First-principles data

harmonic transition-state theory on rev-vdW-DF2 predicts that the reaction Si2H6* + Cl* → SiH3SiH2* + HCl* on Mo/Si-terminated tetragonal MoSi2(110) (remark: this method missed its lab check on barriers; an adsorbate has partly split) has a log₁₀(k$_{1}$/s⁻¹), forward step, per site with θ = 1 for each adsorbed reactant, T = 200 °C of 1.5, a log₁₀(k$_{1}$/s⁻¹), forward step, per site with θ = 1 for each adsorbed reactant, T = 300 °C of 3.5, a log₁₀(k$_{1}$/s⁻¹), forward step, per site with θ = 1 for each adsorbed reactant, T = 400 °C of 4.9 and a log10(k$_{rev}$/s⁻¹) at 300 °C, per site at unit coverages of 10.6.
harmonic transition-state theory on optB88-vdW//rev-vdW-DF2 gives the bond scission of adsorbed CH$_{2}$C(O)CCO that gives CHC(O)CCO* and H* on iridium (211) (remark: the same calculation in rev-vdW-DF2 missed its lab check on barriers) a base-10 logarithm of the forward reaction rate constant in s⁻¹ at 200 °C of 7.8, a base-10 logarithm of the forward reaction rate constant in s⁻¹ at 300 °C of 8.9, a base-10 logarithm of the forward reaction rate constant in s⁻¹ at 400 °C of 9.6 and a log10(k$_{rev}$/s⁻¹) at 300 °C, per site at unit coverages of 6.9.
harmonic transition-state theory on RPBE//rev-vdW-DF2 predicts that the dissociation step *Rh(CH$_{3}$)(PF$_{3}$)$_{2}$ → *Rh(PF$_{3}$)$_{2}$ + *CH$_{3}$ on the (111) facet of Rh (remark: DFT didn't follow the whole path) has a base-10 logarithm of the forward reaction rate constant in s⁻¹ at 200 °C of 9.4, a base-10 logarithm of the forward reaction rate constant in s⁻¹ at 300 °C of 9.9, a base-10 logarithm of the forward reaction rate constant in s⁻¹ at 400 °C of 10.3 and a log10(k$_{rev}$/s⁻¹) at 300 °C, per site at unit coverages of 8.9.
harmonic transition-state theory on RPBE//rev-vdW-DF2 predicts that the bond scission of adsorbed N$_{2}$O that gives NO* and N* on ruthenium (0001) has a base-10 logarithm of the forward reaction rate constant in s⁻¹ at 200 °C of 12.4, a base-10 logarithm of the forward reaction rate constant in s⁻¹ at 300 °C of 12.5, a base-10 logarithm of the forward reaction rate constant in s⁻¹ at 400 °C of 12.5, a log10(k$_{rev}$/s⁻¹) at 300 °C, per site at unit coverages of -6.8 and a base-10 logarithm of the reactive sticking coefficient at 300 °C of -2.4.
harmonic transition-state theory on RPBE//rev-vdW-DF2 predicts that the reaction CH3N(CH3)CH2CN(CH3)CH3* + O* → CH3N(CH2)CH2CN(CH3)CH3* + OH* on Ni(111) (remark: close to its periodic image, so may depend on the cell's size) has a log₁₀(k$_{1}$/s⁻¹), forward step, per site with θ = 1 for each adsorbed reactant, T = 200 °C of -2.7, a log₁₀(k$_{1}$/s⁻¹), forward step, per site with θ = 1 for each adsorbed reactant, T = 300 °C of 0.0, a log₁₀(k$_{1}$/s⁻¹), forward step, per site with θ = 1 for each adsorbed reactant, T = 400 °C of 1.9 and a log10(k$_{rev}$/s⁻¹) at 300 °C, per site at unit coverages of 1.9.
harmonic transition-state theory on rev-vdW-DF2 gives the adsorbed-state conversion of Hf(NH$_{2}$)Cl$_{3}$ into Hf(HCl)(NH)Cl$_{2}$ on (100)-oriented HfN with hafnium/nitrogen surface termination (remark: this method missed its lab check on barriers; the program warned about an electronic state) a base-10 logarithm of the forward reaction rate constant in s⁻¹ at 200 °C of -16.2, a base-10 logarithm of the forward reaction rate constant in s⁻¹ at 300 °C of -10.8, a base-10 logarithm of the forward reaction rate constant in s⁻¹ at 400 °C of -7.0 and a log10(k$_{rev}$/s⁻¹) at 300 °C of 11.8.
harmonic transition-state theory on r2SCAN+rVV10//rev-vdW-DF2 predicts that the reaction Ir(EtCp)(cod)* → Ir(EtCp)* + cod* on Al/Ir-terminated IrAl(110) (cod: 1,5-cyclooctadiene) (remark: the same calculation in rev-vdW-DF2 missed its lab check on barriers; the path may rise further; only an estimate, as no saddle converged) has a base-10 logarithm of the forward reaction rate constant in s⁻¹ at 200 °C of 1.2, a base-10 logarithm of the forward reaction rate constant in s⁻¹ at 300 °C of 3.1, a base-10 logarithm of the forward reaction rate constant in s⁻¹ at 400 °C of 4.3, a log10(k$_{rev}$/s⁻¹) at 300 °C, per site at unit coverages of -15.6 and a base-10 logarithm of the reactive sticking coefficient at 300 °C of -5.0.
harmonic transition-state theory on rev-vdW-DF2 gives the dissociation step *SiH$_{3}$OH → *SiH$_{3}$ + *OH on the (110) facet of Mo (remark: this method missed its lab check on barriers; it probably has a faster way to split) a base-10 logarithm of the forward reaction rate constant in s⁻¹ at 200 °C of 6.1, a base-10 logarithm of the forward reaction rate constant in s⁻¹ at 300 °C of 7.2, a base-10 logarithm of the forward reaction rate constant in s⁻¹ at 400 °C of 8.0, a log10(k$_{rev}$/s⁻¹) at 300 °C, per site at unit coverages of 4.6 and a base-10 logarithm of the reactive sticking coefficient at 300 °C of 0.0.